Task: estimate the DFT-LDA result for NbV₂B₆ (R-3m, no. 166) (remark: doubtful: it includes the strain energy of another functional's geometry).
Answer: excess enthalpy over a mechanical mixture of P6/mmm VB₂ and P6/mmm NbB₂ 41.61 meV per atom